We ran RPBE//r2SCAN+rVV10 on the reaction AlBr2* + F* → Al vacancy + AlFBr2(g) at a top Al atom (originally bonded to 2 O and 2 F) on am-Al2O3 with 7.2 F per nm² of surface (1.11 nm² surface cell) (remark: not checked against measurements; a state may be metastable; one patch of a glass that a learned potential made; the surface is metastable, as it has a lower form) and found that its desorption energy of the etch product is 1.54 eV.
When the reaction HfH4* → Hf vacancy + HfH4(g) at a top Hf atom (originally bonded to 4 O and 3 Cl) on chlorinated monoclinic HfO2(-111), with 9.2 Cl per nm² (1.31 nm² cell) is calculated with ωB97M-V//r2SCAN+rVV10 (remark: not checked against measurements; includes the strain of a crowded layer; may include a rearrangement of the surface), the desorption energy of the etch product is 6.04 eV.
We ran r2SCAN+rVV10 on the reaction Al(N2H4)* + 3 F* → Al vacancy + AlF3(N2H4)(g) at a top Al atom (originally bonded to 5 F) on surface site with coordination number 5 on α-AlF3(01-12) (1.92 nm² surface cell) (remark: not checked against measurements) and found that its desorption energy of the etch product is 6.34 eV.
We ran rev-vdW-DF2//r2SCAN+rVV10 on the reaction HfCl4* → Hf vacancy + HfCl4(g) at a top Hf atom (originally bonded to 6 F) on amorphous HfF4 (1.39 nm² cell) (remark: not checked against measurements; a state may be metastable; one site of one small amorphous model) and found that its desorption energy of the etch product is 1.45 eV.
When the reaction Hf(C2H5)4* → Hf vacancy + Hf(C2H5)4(g) at a top Hf atom (originally bonded to 6 F) on HfF4 (100) (1.52 nm² surface cell) is calculated with rev-vdW-DF2//r2SCAN+rVV10 (remark: not checked against measurements), the desorption energy of the etch product is 0.75 eV.